According to r2SCAN on r2SCAN+rVV10 geometries, an O atom (bonded to H and C) of gaseous pivalic acid (tBuCOOH) (molecule in isolation) has an initial-state Bader charge of O (no core hole) of -1.18 e and a Bader charge on core-ionised O, counting the hole's positive charge of -0.68 e. According to r2SCAN on r2SCAN+rVV10 geometries, an O atom (in OH; bonded to H, and to Si of the surface; donating an H bond to O) of reacted H2O2 (split into 2 × OH (on Si)) on NiSi(010) (clean surface, Pnma indexing, b = shortest axis) (θ = 0.89 nm⁻²) (remark: the thin slab distorts; the surface is metastable, as it has a lower form; other products may be lower) has an initial-state Bader charge of O (no core hole) of -1.48 e, a Bader charge on core-ionised O, counting the hole's positive charge of -1.09 e and an increase in the adsorbate's Bader electron population with the core hole (an overestimate of the charge transfer) of 0.31. According to r2SCAN on r2SCAN+rVV10 geometries, an O atom (bonded to C, and to Ir of the surface) of intact adsorbed HCOOH on Ir(111), with a quarter layer of O in fcc hollows (2×2) (coverage 0.98 per nm²) has an initial-state Bader charge of O (no core hole) of -1.16 e, a Bader charge on core-ionised O, counting the hole's positive charge of -0.71 e and an increase in the adsorbate's Bader electron population with the core hole (an overestimate of the charge transfer) of 0.55. At the r2SCAN on r2SCAN+rVV10 geometries level, an O atom (in C9H24HfN3O3; bonded to H and O) of the adsorbed product of the step O-Hf(NEtMe)3* + O3 → O-Hf(NEtMe)2(NMeCHMe-OOOH)* (earlier: Hf(NEtMe)4 binds at O-H and loses NEtMe as HNEtMe) on α-cristobalite SiO2(101) with 4.9 Q³ silanols/nm² (θ = 0.61 nm⁻²) (remark: the product may have lower forms) shows an initial-state Bader charge of O (no core hole) of -0.59 e. At the r2SCAN on r2SCAN+rVV10 geometries level, an O atom (bonded to C and Hf, and to 2 Mo of the surface) of intact adsorbed Hf(OMe)4 on O(2×1)/Mo(110) with threefold-hollow adsorption at θ_O = 0.5 (θ = 0.89 nm⁻²) shows an initial-state Bader charge of O (no core hole) of -1.20 e, a Bader charge on core-ionised O, counting the hole's positive charge of -0.75 e and an increase in the adsorbate's Bader electron population with the core hole (an overestimate of the charge transfer) of 0.40. At the r²SCAN level, a tungsten–vacancy defect pair (W_{Hf}–V_{Zr}) in ordered Hf0.5Zr0.5O2 (Pc) (polar orthorhombic phase, alternating Hf/Zr (001) layers, charge state -2) shows a Bader charge on a single O atom at 0.9 Å from the defect centre of -0.99 e, a Bader charge on a single O atom at 2.1 Å from the defect centre of -1.23 e, a Bader charge on a single O atom at 2.2 Å from the defect centre of -1.15 e, a Bader charge on a single O atom at 2.6 Å from the defect centre of -1.27 e, a Bader charge on a single O atom at 2.7 Å from the defect centre of -1.26 e and a Bader charge on a single O atom at 2.9 Å from the defect centre of -1.26 e. At the r²SCAN level, a magnesium–tin defect pair (Mg_{Zn}–Sn_{In}) in InGaZnO4 (P2/m) (Ga and Zn ordered in rows, charge +1, on the In site with 6 O at 2.17 to 2.23 Å, atom: O with 1 Mg at 2.03 Å, 1 Sn at 2.08 Å and 2 In at 2.21 to 2.22 Å, 2.0 Å from the defect) shows a ground-state partial charge on oxygen from Bader analysis of -1.34 e and a Bader charge difference Δq of O (defective minus pristine crystal) of -0.06 e. At the r2SCAN on r2SCAN+rVV10 geometries level, an O atom (in ClMoO2; bonded to Mo) of reacted MoO2Cl2 (split into ClMoO2 (on Hf and O) and Cl (on Hf)) on clean (001) face of HfO2 in the monoclinic phase (θ = 0.95 nm⁻²) (remark: the surface is metastable, as it has a lower form; other products may be lower) shows an initial-state Bader charge of O (no core hole) of -0.72 e, a Bader charge on core-ionised O, counting the hole's positive charge of -0.46 e and an increase in the adsorbate's Bader electron population with the core hole (an overestimate of the charge transfer) of 0.46.